Calculations on lutetium(III) chloride (#176) with WC (remark: doubtful: it includes the strain energy of another functional's geometry) yield a formation energy per atom of -2.24 eV/atom. When LuCl3 (C2/m) is measured, the formation enthalpy is -226 kcal/mol (298 K, critical evaluation of experiments).

With PBE, we obtain for In3GaSe4 (I-42m) a cell volume per atom of 27.9 A^3/atom.

Calculations on BiCrO3 (P4mm) (at 6 GPa) with PBE yield a net magnetic moment μ of 0.60 μB/atom. Experimentally, BiCrO3 (C2/c) at ambient pressure has a saturation moment per atom of 0.01 μB (in a saturating field, approximate weak net moment of antiferromagnet, below 120 K).

Calculations on ordered Ba₀.₅Sr₀.₅Bi₃ (#123) (-3% uniaxial strain along [100], other dimensions held) with PBEsol yield a uniaxial tensile stress (negative in compression) of -1.948 GPa.

Calculations on La₂ScAlO₆ (#12) (+3% biaxial strain in the (100) plane, other dimensions held) with HSE06 yield a theoretical lowest direct bandgap of 5.316 eV.

With WC, we obtain for YGaAlN3 (P3m1) (on the lattice of InGaAlN3) a theoretical E_gap of 1.78 eV.

Calculations on rhombohedral BiFeO3 (R3c) (+0.75% biaxial strain in the (0001) plane) with SevenNet-0 (machine-learned potential) yield an elastic strain energy of 0.973 meV per atom and a direction-averaged in-plane stress σ_ip (positive for tension) of 1.598 GPa.

With SevenNet-0 (machine-learned potential), we obtain for MnSn₃Te₄ (#221) (remark: not the ground state) a bulk elastic modulus of 28 GPa.

Calculations on ordered Mg₀.₅Cd₀.₅Te (#122) (+2% uniaxial strain along [001]) with PBEsol (remark: without LO-TO splitting) yield a highest phonon wavenumber at q = 0 (without LO–TO splitting) of 257 cm⁻¹.

Calculations on a sheet of SnSe with PBE (remark: doubtful: the cell's symmetry or starting geometry may have kept it from a lower structure) yield a conduction-band effective mass of 0.10 m₀.

With PBE, we obtain for a 2D sheet of TiSeTe (on the lattice of HfSeTe) (remark: doubtful) a DOS within ~0.2 eV of E_F of 0.277 states/eV per atom.

With PET-MAD-S 1.6 (machine-learned potential), we obtain for fluorite-type cobalt disilicide (+4.5% shear strain between [110] and [001]) an elastic strain energy of 6.685 meV per atom and a shear stress τ of 3.920 GPa.

With HSE06@PBE, we obtain for ordered Sn₀.₅Ge₀.₅Se₀.₂₅Te₀.₇₅ (#8) (-1% uniaxial strain along [001]) a theoretical lowest direct bandgap of 0.712 eV.

With PBEsol, we obtain for a 2D sheet of chromium(III) oxide chloride (+2.4% biaxial strain in its plane) a CBM depth below vacuum of 5.14 eV.

With r²SCAN, we obtain for ordered Sn₀.₁₂₅Si₀.₈₇₅ (#25) a cell volume per atom of 21.7 A^3/atom.

With PBEsol, we obtain for BaPbO3 (Imma) (+1.6% biaxial strain in the (001) plane) an elastic strain energy of 4.374 meV per atom and a direction-averaged in-plane stress σ_ip (positive for tension) of 2.651 GPa.